Simulation summary

With BLYP, we obtain for the (110) face of Ca3Al2Ge4 (space group C2/m, No. 12) (7.7 Å film) an E_vac − EF of 2.70 eV.